{"compound": "GaIn2P3", "space_group": "P3m1", "system": "ε_biax = -1.5% in the (0001) plane", "method": "DFT-r2SCAN", "strain-induced change in total energy [meV/atom]": 5.466, "average in-plane stress (tensile positive) [GPa]": -2.449}
{"compound": "Ruddlesden-Popper dibarium stannate", "system": "+4.5% strain along [100], no Poisson relaxation", "method": "DFT-r2SCAN", "strain-induced change in total energy [meV/atom]": 16.98, "uniaxial normal stress (compression negative) [GPa]": 7.225}
{"compound": "As2SSc3", "space_group": "Immm", "system": "ε_biax = -1% in the (100) plane", "method": "DFT-HSE06", "strain-induced change in total energy [meV/atom]": 2.479, "average in-plane stress (tensile positive) [GPa]": -2.093}
{"compound": "CdI2-type silicon(IV) sulfide", "space_group": "P-3m1", "system": "uniaxial strain ε = +0.75% along [11-20]", "method": "PET-OMAD-S+D3(BJ) (machine-learned potential)", "strain-induced change in total energy [meV/atom]": 0.555, "uniaxial normal stress (compression negative) [GPa]": 1.425}
{"compound": "ditantalum pentoxide", "space_group": "Cmmm", "system": "+3.6% biaxial strain in (100), no Poisson relaxation", "method": "DFT-PBEsol", "strain-induced change in total energy [meV/atom]": 59.99, "average in-plane stress (tensile positive) [GPa]": 17.75}
{"compound": "Al3MnRh2", "space_group": "P4/mmm", "system": "ε_biax = +1% in the (110) plane", "method": "MACE-MPA-0 (machine-learned potential)", "strain-induced change in total energy [meV/atom]": 2.262, "average in-plane stress (tensile positive) [GPa]": 2.665}
{"compound": "Al4As4Ga2NP", "space_group": "Cm", "system": "[001]–[010] shear strain: +1.5%", "method": "PET-MAD-S 1.6 (machine-learned potential)", "strain-induced change in total energy [meV/atom]": 0.715, "shear stress [GPa]": 0.780}
{"compound": "zinc-blende ZnS", "space_group": "F-43m", "system": "+4.5% shear strain between [110] and [001]", "method": "SevenNet-0+D3(BJ) (machine-learned potential)", "strain-induced change in total energy [meV/atom]": 5.222, "shear stress [GPa]": 1.909}
{"compound": "orthorhombic tridymite (SiO2)", "space_group": "C2221", "system": "+0.5% biaxial strain in the (001) plane", "method": "PET-OMat-S (machine-learned potential)", "strain-induced change in total energy [meV/atom]": 0.179, "average in-plane stress (tensile positive) [GPa]": 0.380}
{"compound": "MgSeTeZn", "space_group": "R3m", "system": "ε_biax = -1.6% in the (0001) plane", "method": "SevenNet-l3i5 (machine-learned potential)", "strain-induced change in total energy [meV/atom]": 4.315, "average in-plane stress (tensile positive) [GPa]": -1.540}
{"compound": "As4CdMgSi2", "space_group": "I-4", "system": "uniaxial strain ε = +2.4% along [110]", "method": "PET-MAD-S 1.6 (machine-learned potential)", "strain-induced change in total energy [meV/atom]": 3.359, "uniaxial normal stress (compression negative) [GPa]": 1.819}
{"compound": "Mg5O6Zn", "space_group": "P4/mmm", "system": "ε_biax = +3% in the (001) plane", "method": "rigid-ion Morse (force field)", "strain-induced change in total energy [meV/atom]": 15.15, "average in-plane stress (tensile positive) [GPa]": 7.906}
{"compound": "Pt8Ta", "space_group": "I4/mmm", "system": "uniaxial strain ε = -1.6% along [100]", "method": "PET-OMat-S (machine-learned potential)", "strain-induced change in total energy [meV/atom]": 3.088, "uniaxial normal stress (compression negative) [GPa]": -4.106}
{"compound": "InAlPAs", "space_group": "R3m", "system": "+1% biaxial strain in the (0001) plane", "method": "PET-OMat-S (machine-learned potential)", "strain-induced change in total energy [meV/atom]": 2.205, "average in-plane stress (tensile positive) [GPa]": 1.380}
{"compound": "B-V2O5", "space_group": "C2/c", "system": "+1.5% biaxial strain in the (010) plane", "method": "r²SCAN+D3(BJ)-ATM", "strain-induced change in total energy [meV/atom]": 3.897, "average in-plane stress (tensile positive) [GPa]": 4.052}
{"compound": "MoNNb", "space_group": "P4/nmm", "system": "ε_biax = -2% in the (001) plane", "method": "MACE-MPA-0 (machine-learned potential)", "strain-induced change in total energy [meV/atom]": 16.64, "average in-plane stress (tensile positive) [GPa]": -11.23}
{"compound": "Si3Sn", "space_group": "P3m1", "system": "uniaxial strain ε = -3% along [0001]", "method": "PET-OMat-S (machine-learned potential)", "strain-induced change in total energy [meV/atom]": 9.895, "uniaxial normal stress (compression negative) [GPa]": -4.488}
{"compound": "AlGaN2", "space_group": "P-4m2", "system": "ε_biax = +1.6% in the (001) plane", "method": "PET-OMat-S (machine-learned potential)", "strain-induced change in total energy [meV/atom]": 4.675, "average in-plane stress (tensile positive) [GPa]": 4.075}
{"compound": "InN4Sc2Y", "space_group": "I4/mmm", "system": "uniaxial strain ε = +1% along [110]", "method": "DFT-PBEsol", "strain-induced change in total energy [meV/atom]": 1.127, "uniaxial normal stress (compression negative) [GPa]": 2.955}
{"compound": "BrF2Rb", "space_group": "P6_3/mmc", "system": "+2% biaxial strain in (0001), no Poisson relaxation", "method": "DFT-r2SCAN", "strain-induced change in total energy [meV/atom]": 2.299, "average in-plane stress (tensile positive) [GPa]": 0.645}
{"compound": "wurtzite zinc monoxide", "space_group": "P6_3mc", "system": "uniaxial strain ε = +1% along [11-20]", "method": "Tersoff (force field)", "strain-induced change in total energy [meV/atom]": 0.352, "uniaxial normal stress (compression negative) [GPa]": 0.761}
{"compound": "Ga3NP2", "space_group": "Imm2", "system": "ε_biax = +1.6% in the (001) plane", "method": "DFT-r2SCAN", "strain-induced change in total energy [meV/atom]": 4.455, "average in-plane stress (tensile positive) [GPa]": 2.617}
{"compound": "Bi3SbS3Te3", "space_group": "Pm", "system": "-1.6% uniaxial strain along [010]", "method": "SevenNet-0+D3(BJ) (machine-learned potential)", "strain-induced change in total energy [meV/atom]": 0.793, "uniaxial normal stress (compression negative) [GPa]": -0.542}
{"compound": "SiSn", "space_group": "P6_3mc", "system": "+2% biaxial strain in (0001), no Poisson relaxation", "method": "DFT (LDA)", "strain-induced change in total energy [meV/atom]": 10.23, "average in-plane stress (tensile positive) [GPa]": 2.901}
{"compound": "Mo2S5TeW", "space_group": "P3m1", "system": "+1% biaxial strain in (0001), no Poisson relaxation", "method": "rVV10", "strain-induced change in total energy [meV/atom]": 2.828, "average in-plane stress (tensile positive) [GPa]": 2.277}
{"compound": "CaPt3SrZn", "space_group": "R3m", "system": "uniaxial strain ε = -0.75% along [1-100]", "method": "MACE-MPA-0 (machine-learned potential)", "strain-induced change in total energy [meV/atom]": 0.442, "uniaxial normal stress (compression negative) [GPa]": -0.963}
{"compound": "Sr3Al2O6", "space_group": "I4/mmm", "system": "+1.6% biaxial strain in the (001) plane, other dimensions held", "method": "rigid-ion Morse (force field)", "strain-induced change in total energy [meV/atom]": 6.155, "average in-plane stress (tensile positive) [GPa]": 4.529}
{"compound": "Be3S2Se2Zn", "space_group": "R3m", "system": "ε_biax = -4.5% in the (0001) plane", "method": "PET-OMAD-S (machine-learned potential)", "strain-induced change in total energy [meV/atom]": 38.82, "average in-plane stress (tensile positive) [GPa]": -8.685}
{"compound": "GaNiTa", "space_group": "F-43m", "system": "ε_biax = +2% in the (001) plane", "method": "PET-OMat-S (machine-learned potential)", "strain-induced change in total energy [meV/atom]": 11.41, "average in-plane stress (tensile positive) [GPa]": 5.729}
{"compound": "IKO6Sr2", "space_group": "R-3", "system": "ε_biax = -0.75% in the (11-20) plane", "method": "DFT-r2SCAN", "strain-induced change in total energy [meV/atom]": 0.594, "average in-plane stress (tensile positive) [GPa]": -0.822}
{"compound": "F2HTl", "space_group": "R-3m", "system": "+1% strain along [0001], no Poisson relaxation", "method": "DFT-r2SCAN", "strain-induced change in total energy [meV/atom]": 0.221, "uniaxial normal stress (compression negative) [GPa]": 0.352}
{"compound": "rock-salt magnesium selenide", "system": "-2.25% strain along [111], no Poisson relaxation", "method": "PBEsol+D3", "strain-induced change in total energy [meV/atom]": 4.353, "uniaxial normal stress (compression negative) [GPa]": -3.045}